rev-vdW-DF2 gives α-lead monoxide (P4/nmm, No. 129) (remark: doubtful) a lattice constant c of 5.038 angstrom. Experiment gives it a = 3.976, c = 5.023 Å (tetragonal). DFT (PBEsol) predicts that a Cl-for-O substitution (Cl(O)) (next to 2 Ta) in K2TaNbO6 (P4/mmm, No. 123) (16.7% Cl) has a lattice constant c of 7.942 angstrom, a doped-site bond distance d_avg, averaged over the 2 nearest neighbours of 2.280 angstrom and a relative change in volume per atom of 13.42 %. r2SCAN meta-GGA predicts that Sn2GeSiO8 (C2) has a lattice constant c of 7.572 angstrom, a density ρ of 4.034 g/cm^3, an average nearest-neighbor distance of 1.730 angstrom, a β (conventional cell) of 90.37 deg and a mean bond length at the Sn site for 4-fold coordination of 1.944 angstrom. rev-vdW-DF2 gives a Cl-for-Te substitution (Cl(Te)) (site 1 of 3) in TiMoSeTe3 (P3m1, No. 156) (8.33% Cl) (remark: doubtful) a lattice constant c of 13.42 angstrom and a relative change in volume per atom of -2.239 %. DFT (PBE) predicts that Ge substituting for N (site 2 of 2) in beta-Si3N4 (P63/m) (1 in 16) has a lattice constant c of 2.963 angstrom, a doped-site bond distance d_avg, averaged over the 3 nearest neighbours of 2.330 angstrom and a relative change in volume per atom of 3.253 %. DFT (PBEsol) gives a Cd-for-Na substitution (Cd(Na)) in Na2BaNBr (P4/mmm, No. 123) (25% Cd) a lattice constant c of 5.634 angstrom, a doped-site bond distance d_avg, averaged over the 2 nearest neighbours of 2.083 angstrom and a relative change in volume per atom of -0.137 %. DFT (PBEsol) gives PdSeS (Pca21, No. 29) (remark: doubtful) a lattice constant c of 7.441 angstrom. rev-vdW-DF2 gives a Bi-for-W substitution (Bi(W)) in WMoS2Te2 (P3m1, No. 156) (1 in 4) (remark: doubtful) a lattice constant c of 13.30 angstrom. DFT (PBE) predicts that Ge substituting for As in GaAs (I-4m2) (under +1% of biaxial strain in the (001) plane, 25% Ge) (remark: doubtful) has a lattice constant c of 5.761 angstrom and a relative change in volume per atom of 0.747 %. r2SCAN meta-GGA predicts that an Au-for-Zn substitution (Au(Zn)) in kesterite Cu2ZnGeTe4 (1 in 5) (remark: doubtful) has a lattice constant c of 12.00 angstrom.